Simulation summary

[r2SCAN+rVV10] K₃InBr₄ [Fmm2]: formation energy = -1.65 eV per atom
[hybrid DFT (HSE06)] rubidium auride (RbAu) [Pm3̄m]: computed least direct gap = 1.62 eV, computed band gap with spin-orbit coupling = 0.13 eV
[DFT (r2SCAN)] Na₅V₄O₈ [P3̄m1]: formation energy = -2.24 eV per atom
[DFT (r2SCAN)] Ni2PdO3 [P-3m1]: volume = 9.8 Å³ per atom